DFT results

r²SCAN gives Li₂CuAsO₇C (P2₁/m) an energy of formation of -1.48 eV per atom.
r²SCAN predicts that AlSc₂N (C2/c) has an energy of formation of -1.24 eV per atom.